Simulation summary

Compound  Symmetry  System  Method  Remark  Result
Sn₃WO₆  P1  -  r2SCAN meta-GGA  -  volumetric mass density 6.64 g/cm^3; formation energy ΔEcp relative to the most competing phases 99 meV per atom; atomization energy per atom 5.16 eV atom⁻¹
CsBiO₂  C2/c  -  r2SCAN meta-GGA  -  shear modulus G 12 GPa; Young's modulus E 31 GPa
NaInSe₂  R-3m  -  AMSET (on HSE06's bands)  -  electron drift mobility in the photodiode 53.1 cm²/(V s); hole drift mobility in the photodiode 13.1 cm²/(V s)
MgSn₂O₃  Cmcm  temperature: 300, mass of: Mg, mass: 40.1  Boltzmann equation in r2SCAN+rVV10, with Mg's mass set to 40.1  -  wave-like tunneling fraction of the lattice thermal conductivity at 300 K from the Boltzmann transport equation in r2SCAN with the mass of one element altered 2.77 %; four-phonon contribution to the total scattering rate of heat-carrying phonons at 300 K with one element's mass modified (BTE, r2SCAN) 7.7 %; phonon mean free path at 50% cumulative lattice thermal conductivity at 300 K (BTE, r2SCAN, one element's mass changed) 36.8 nm; a-axis lattice thermal conductivity κ_lat at 300 K with mass substitution on one element (r2SCAN, phonon BTE) 2.29 W/(m·K); b-axis lattice thermal conductivity at 300 K (BTE, r2SCAN) with the atomic mass of one element changed 6.05 W/(m·K); c-axis lattice thermal conductivity at 300 K from the Boltzmann transport equation in r2SCAN with the atomic mass of one element altered 10.86 W/(m·K)
YSb₃Te₆(10-2)  P2₁/m  -  r2SCAN+rVV10  -  E_surf 0.28 J m-2
Bi₂In₂Se₅  R3m  temperature: 300, grain: 20  r2SCAN+rVV10  -  mean κ_lat at 300 K with no phonon–isotope scattering (r2SCAN phonon BTE) 2.95 W/(m·K); 4ph scattering rate Γ_4ph normalised by the total rate for heat-carrying modes at 300 K (BTE with r2SCAN force constants) 10.7 %; cutoff MFP giving half of the total lattice thermal conductivity at 300 K by the BTE with the r2SCAN meta-GGA 28.7 nm
LaAgF4  P-6  -  r2SCAN meta-GGA  -  calculated band gap 3.34 eV
Fe₃Zn₅(100)  Cmmm  -  r2SCAN meta-GGA  -  E_surf 1.70 J m-2
AgMg3Se4  Pm-3m  -  r2SCAN+rVV10  -  K0 72 GPa
SrLaIr  P2₁/m  -  r2SCAN meta-GGA  -  average volume per atom 32.1 Å³/atom
Mg₂Ga₂TeS₄  P-3m1  -  r2SCAN+rVV10  -  shear modulus G 22 GPa; Young's modulus E 57 GPa
Sr₄Nb₃O₁₀(001)  I4/mmm  -  r2SCAN meta-GGA  -  vacuum work function 2.08 eV
chalcopyrite magnesium germanium diphosphide  -  -  r2SCANh  -  high-frequency dielectric constant ε∞ 7.92; lowest Γ-point optical vibrational wavenumber 117 cm-1; highest zone-centre vibrational frequency including the LO shift 427 cm-1
ScZr₂N₃  P-3m1  spin-orbit: if heavy  phonons alone in r2SCAN, at 300 K  -  phonon contribution to the electrical resistivity at 300 K at the r2SCAN level, with any spin-orbit coupling (SOC) correction included 17.07 μΩ·cm; conduction-electron mean free path at 300 K calculated with r2SCAN plus any correction for spin-orbit interaction 6.3 nm
ZnIn2SnO6  R3  -  r2SCANh  -  net spin moment 0.00 Bohr magnetons per atom
ScInTe₃  R3m  -  optB86b-vdW  -  volumetric mass density 5.49 g/cm^3; formation energy ΔEcp relative to the most competing phases 16 meV per atom
AgMg₂GaS₄  Pmn2₁  -  r2SCAN+rVV10  -  shear modulus G 20 GPa; Young's modulus E 54 GPa
Pd₂InTe(10-11)  P-6m2  -  r2SCAN meta-GGA  -  E_surf 0.70 J m-2
MoZn₃  I4/mmm  -  r2SCAN meta-GGA  -  shear modulus G 39 GPa; Young's modulus E 107 GPa
CdIn4Sb4S  R3m  -  r2SCAN+rVV10  without scattering by electrons  κ_lat along the a axis at 300 K from the phonon Boltzmann equation in r2SCAN 5.48 W/(m·K); κL along b at 300 K (r2SCAN, phonon BTE) 5.48 W/(m·K); phonon thermal conductivity along the c axis at 300 K from r2SCAN Boltzmann transport calculations 4.87 W/(m·K); mean κ_lat at 300 K with no phonon–isotope scattering (r2SCAN phonon BTE) 5.30 W/(m·K); lattice thermal conductivity along the most conductive direction at 300 K (BTE, r2SCAN) 5.48 W/(m·K)
Ag₄CdIn(311)  F-43m  -  r2SCAN meta-GGA  perhaps lowered by a distortion  E_surf 0.67 J m-2
ordered In₀.₅Al₀.₅N  Pna2₁  -  HSE06 hybrid DFT  -  lattice contribution to the a-axis thermal conductivity at 300 K (HSE06 + BTE) 52.60 W/(m·K); κ_lat along the b axis at 300 K from the phonon Boltzmann equation in HSE06 56.27 W/(m·K); κL,c (300 K, BTE, HSE06) 55.62 W/(m·K); phonon mean free path at 50% cumulative lattice thermal conductivity at 300 K (BTE, HSE06) 594.1 nm; average lattice thermal conductivity without isotope scattering at 300 K from the Boltzmann transport equation using HSE06 55.09 W/(m·K); 4ph share of the total scattering rate of heat-carrying phonons at 300 K (HSE06 phonon BTE) 2.9 %
Bi₂GeTe₄  R-3m  -  strained cells' levels (r2SCAN, without spin-orbit coupling)  -  electron deformation potential 3.1 eV
ordered Mg₀.₅Zn₀.₅Te₀.₅Se₀.₅  R3m  -  r2SCAN+rVV10  -  volumetric mass density 4.51 g/cm^3; formation energy ΔEcp relative to the most competing phases 38 meV per atom; atomization energy per atom 3.14 eV atom⁻¹